Simulation summary

Within harmonic transition-state theory on r2SCAN+rVV10//rev-vdW-DF2, the reaction Ru(acac)3* → Ru(CH3C(O)CHC(CH2)O)(acac)2* + H* on Ru(0001) precovered with 1.3 acac per nm² (1.59 nm² cell, acac: acetylacetonate) (remark: the same calculation in rev-vdW-DF2 missed its lab check on clean surfaces' barriers; any barrier to entering the layer is left out; may be too fast, as any rise to the separated fragments isn't counted) is found to have a log10 of the reactive sticking coefficient at 300 °C, neglecting site blocking by the layer of 0.0. Within r2SCAN (VASP), As on Si's site at the coherent twin boundary on (111) in Si [Fd-3m] (charge +1) (remark: not checked against measurements) is found to have a segregation energy at the site closest to the fault plane (negative = bound) of -0.018 eV. Within DFT-HSE06, V_O near the m-ZrO2(001)/a-SiO2 interface (1.5 Å into the monoclinic ZrO2 from interface 1, at a site bonded to 3 Zr) (remark: one site in one model) is found to have a total spin magnetic moment (q = +2) of 0.00 μB and a R_min(Zr-Zr) across the vacancy (charge +2) of 3.72 angstrom. Within r2SCAN ΔSCF on r2SCAN+rVV10 geometries, a Si atom (in C3H9Si; bonded to 3 C, and to O of the surface) of reacted SiMe3Cl (split into C3H9Si (on O) and Cl (on Hf)) on clean monoclinic HfO2(001) slab (coverage 0.95 per nm²) (remark: not checked against measurements; the surface is metastable, as it has a lower form; other products may be lower) is found to have a Si 2p3/2 CLS (ref.: Si bonded to 3 C and 1 Cl in gas-phase TMSCl) of -0.73 eV, an initial-state part of the Si 2p3/2 shift (relative to Si bonded to 3 C and Cl in gaseous SiMe3Cl) of 0.24 eV and a final-state (screening) part of the Si 2p3/2 shift (relative to Si bonded to 3 C and Cl in gaseous SiMe3Cl) of -0.97 eV. Within rev-vdW-DF2 on r2SCAN+rVV10 geometries, one NH3 molecule in amorphous SiO2 of low density (at one cell's bottleneck, in a ring of 8 Si and 8 O atoms, centred 2.74 Å from the nearest atom of the undisturbed glass, closest contact H to O 2.21 Å) (remark: not checked against measurements; the glass is a bond-switching model; the top is approximate, as no saddle converged) is found to have a permeation energy barrier ΔE_perm (top of the easiest pathway through the glass, with the free gas as zero) of -0.06 eV and an ETS − E_min for diffusion (TS: highest point of the easiest path through the glass, min: lowest-energy site) of 0.56 eV. gaseous B(OiPr)3⁺ (doublet, rearranged, cation of: triisopropoxyborane) was studied in ωB97X-D3(BJ), where its zero-point energy equals 8.202 eV. Within r2SCAN+rVV10, the etch step *In + *OH + HI(g) → *In-I + H2O(g) (HI turning OH into H2O, with its I going to In) on amorphous InGaZnO4 with an OH coverage of 6.9 nm⁻² (1.16 nm² cell) (remark: one patch of a glass that a learned potential made; the surface is metastable, as it has a lower form) is found to have an equilibrium length of the newly formed In-I bond in the optimized product structure of 2.77 angstrom. Within DFT-r2SCAN, a Zn atom (neighbours O at 1.89, 1.99 and 2.08 Å; H at 1.56 Å; nearest metal Zn at 2.80 Å; 1.56 Å from the defect) at an O vacancy holding one H (charge -1; as H on metal; the missing O was bonded to 4 Zn; nearest metals Zn at 1.7 Å, Zn at 2.1 Å, Zn at 2.2 Å, Zn at 2.7 Å and Ga at 3.1 Å) in amorphous gallium zinc oxide with an atomic Ga:Zn ratio of 1:5 (remark: such values missed their lab check; a learned potential made the glass; it may ionize in a larger cell; metals trap two of the electrons, and in HSE06 such forms are almost never as stable as charge +1) is found to have a ⁶⁷Zn NMR quadrupolar coupling parameter C_Q of -25.5 MHz and an EFG asymmetry parameter η of 0.40. Within r2SCAN+rVV10, the reaction S(surface) + 1/2 F2(g) → F(surface) + 1/2 S2(g) on monolayer MoS2, after replacing 5.7 S per nm² by F (1.40 nm² cell) (remark: not checked against measurements; a rebuilt layer, which a real surface needn't reach) is found to have an average reaction energy from zero to this coverage of -0.48 eV. a slab model of the orthorhombic Pca21 Hf0.5Zr0.5O2 (001) surface (free-standing, 8 cation layers) (polar axis c, Hf and Zr in alternate planes, with 1 × (OH⁻ added on the positive face and H⁺ added on the negative face) per 26 Å² cell) was studied in HSE06 on r2SCAN+rVV10 geometries (remark: this method missed its lab check; sensitive to the arrangement of H; the k-mesh can miss a band edge), where its IP (bulk VBM, P⁺ surface) equals 7.67 eV and its bulk-based ionization potential (IP) of the negative polar face equals 7.27 eV. A substitutional Sb impurity at the Zr site (SbZr) in m-zirconium dioxide (charge 0, spin 1/2, about C1 symmetry, nucleus: O with 3 Zr at 2.15 to 2.27 Å and 1 Sb at 2.28 Å, 2.28 Å from the atom with the most spin) was studied in DD-PBE0 on HSE06 geometries (remark: this charge is never the stable one), where its ¹⁷O Fermi contact term equals -44.3 MHz, its electron–nuclear dipolar coupling constant T for ¹⁷O (A∥ = A_iso + 2T) equals -8.95 MHz, its ¹⁷O quadrupolar coupling constant CQ equals -2.50 MHz and its spin density integrated over the atom's Voronoi cell equals 0.063 electrons. one In atom filling a monovacancy 2.1 Å beneath the Mo(110) surface was studied in BEEF-vdW on rescaled rev-vdW-DF2 geometries (remark: the same calculation in rev-vdW-DF2 missed its lab check on pure metals), where its substitution energy of In for Mo (In referenced to gas-phase InH3 minus 3/2 H2, Mo to solid Mo) equals -0.75 eV and its segregation energy E_seg with respect to the same type of site at a depth of 4.4 Å (negative if this site is favoured) equals 0.21 eV. An O atom (bonded to 2 In and 2 Zn; 2.75 Å from the defect) at interstitial H (charge +1; as a hydroxyl; nearest metals Zn at 2.1 Å, Zn at 2.4 Å, In at 2.6 Å, In at 2.7 Å and Zn at 2.7 Å) in amorphous indium zinc oxide with an atomic In:Zn ratio of 1:3 was studied in HSE06 on r2SCAN geometries (remark: such values missed their lab check; a learned potential made the glass; includes a lasting rearrangement of the glass), where its NQCC C_Q for ¹⁷O equals 2.54 MHz. Within r2SCAN ΔSCF, an O atom (of a hydroxyl; neighbours Zn at 2.01 Å (which has 4 O), In at 2.14 Å (6 O), In at 2.54 Å (6 O); H at 0.981 Å; 0.98 Å from the defect) at interstitial H (charge -1; as a hydroxyl; nearest metals Zn at 2.5 Å, In at 2.7 Å, Zn at 2.7 Å, In at 3.0 Å and Ga at 3.1 Å) in amorphous In-Ga-Zn oxide (In:Ga:Zn = 2:2:1) (remark: a learned potential made the glass; metals trap two of the electrons, and in HSE06 such forms are almost never as stable as charge +1; without the cell's charged background, about 0.2 eV higher per unit of positive charge) is found to have an O 1s core-level shift (CLS) from the mean O binding energy in the pristine film of 1.39 eV. Within rev-vdW-DF2//r2SCAN+rVV10, the reaction La* + 3 F* + H2O(g) → La vacancy + LaF2(OH)(g) + HF(g) at a top La atom (originally bonded to 9 F) on LaF3(0001) facet (1.33 nm² cell) (remark: r2SCAN+rVV10 missed its lab check on which materials etch) is found to have a ΔE_rxn per atom removed (overall reaction) of 6.00 eV. Within optB88-vdW//rev-vdW-DF2, CHCHCHCCH* → CHCHCH* + CHC* on Al-terminated RuAl(100) (remark: the same calculation in rev-vdW-DF2 missed its lab check) is found to have an activation barrier relative to the adsorbed reactant of 1.42 eV. A freestanding (0001) thin film (t = 0.72 nm) of TaN (tantalum mononitride) [#187] (5 atomic layers, both faces Ta-terminated, with 6.7 O atoms/nm² adsorbed in an ordered layer on the top face, 300 K, current along [11-20]) was studied in PBEsol on rescaled r2SCAN geometries (remark: not checked against measurements; a slightly lower magnetic state may exist), where its ballistic conductance per unit width G/W equals 7.69 G₀/nm, its ballistic conductance normalised to cross-sectional area equals 0.830 ×10¹⁵ S/m², its ratio of ballistic conductance per cross-sectional area to that of the bulk equals 17.9 and its (σ/τ)/(σ/τ)_bulk at equal constant τ equals 17.0. V3Ga2N [#213] (r2SCAN structure) was studied in DFT-HSE06 (remark: a lower, magnetic state may exist), where its ρ₀ × λ, isotropic constant electron mean free path equals 57.5 ×10⁻¹⁶ Ω m². H at a subsurface interstitial site of the Al/Rh-terminated RhAl(110) surface (1.3 H atoms/nm², most stable site up to 2.15 Å deep) was studied in rev-vdW-DF2, where its smallest of the three hydrogen vibration frequencies in the rigid-lattice approximation equals 867 cm⁻¹, its H vibrational frequency (second highest of three modes, frozen lattice) equals 1043 cm⁻¹ and its H vibrational frequency (highest of three modes, frozen lattice) equals 1268 cm⁻¹. Within transition-state theory on optB88-vdW//r2SCAN+rVV10, the reaction [C5HF6O2]* + Hf(NMe2)4 → NMe2* + [C5HF6O2]Hf(NMe2)3* (Hf(NMe2)4 = tetrakis(dimethylamido)hafnium) at a full inhibitor layer of hexafluoroacetylacetone (enol) (bound by Hhfac → C5HO2F6* + ½ H2; 2.7 per nm²) on Cu(111) (clean surface) (1.48 nm² cell, gas at 10 Pa) (remark: not checked against measurements; a surface atom is drawn up, over an unknown barrier; from a constrained structure, not a true saddle; the product can fall back, so it assumes a further step that takes 1 s; with estimated vibrations) is found to have a log10 of the net turnover frequency in s⁻¹ at 150 °C, neglecting competing reactions of -16.2, a log10 of the net turnover frequency in s⁻¹ at 250 °C, neglecting competing reactions of -16.7 and a log10 of the net turnover frequency in s⁻¹ at 350 °C, neglecting competing reactions of -16.9. An O atom (of a hydroxyl; neighbours Zn at 2.06 Å (which has 4 O), In at 2.21 Å (5 O), In at 2.37 Å (5 O); H at 0.990 Å; 0.99 Å from the defect) at interstitial H (charge -1; as a hydroxyl; nearest metals Zn at 2.3 Å, Zn at 2.4 Å, Ga at 2.5 Å, In at 2.7 Å and In at 3.0 Å) in amorphous In-Ga-Zn-O (In:Ga:Zn = 1:2:1) was studied in HSE06 on r2SCAN geometries (remark: such values missed their lab check; a learned potential made the glass; metals trap two of the electrons, and in HSE06 such forms are almost never as stable as charge +1), where its NQCC C_Q for ¹⁷O equals -4.54 MHz and its EFG asymmetry parameter η equals 0.62.